| formula | symmetry | theory | result |
|---|---|---|---|
| GaSe₂ | Pm, monoclinic | r2SCAN+rVV10 | electron effective mass along b 0.17 mₑ; electron effective mass at 17° from the normal to the ab plane 0.40 mₑ; electron effective mass at 17° from the a axis 0.45 mₑ |
| In₂Fr₂As₂O | C2/m, monoclinic | r2SCAN+rVV10 | electron effective mass along b 0.14 mₑ; effective mass of conduction electrons along a direction inclined 10° to the reciprocal lattice vector a* 0.16 mₑ; electron mass 10° off the c-axis 0.19 mₑ |
| WRbBr₆ | C2/c, monoclinic | r2SCAN+U+rVV10 | electron effective mass at 6° from the a axis 1.9 mₑ; electron effective mass along b 2.9 mₑ; electron effective mass at 6° from the normal to the ab plane 5.3 mₑ |
| AgTl₂LiTe₂ | Ibam, orthorhombic | r2SCAN+rVV10 | electron effective mass along b 0.18 mₑ; electron effective mass me* along the a direction 0.19 mₑ; electron effective mass along the c axis 0.65 mₑ |
| C₂H₈Cl₂CuN₄ | C2/c, monoclinic | r2SCAN+rVV10 | electron effective mass along b 42 mₑ; electron effective mass at 11° from the a axis 43 mₑ |
| KNbS3 | P21/m | r2SCAN+rVV10 | electron effective mass along b 0.22 mₑ; electron mass 13° off the c-axis 3.9 mₑ; effective mass of conduction electrons along a direction inclined 13° to the reciprocal lattice vector a* 5.9 mₑ |
| RbSbO₂ | C2/c, monoclinic | r²SCAN | electron effective mass along b 0.66 mₑ; effective mass of electrons in the [101̄] direction 0.90 mₑ; electron effective mass at 22° from the normal to the ab plane 1.8 mₑ |
| UZn₂KCl₈ | R3̄, rhombohedral | r2SCAN+U | effective mass of electrons in the (001) plane 1.7 mₑ; electron effective mass along the c axis 13 mₑ |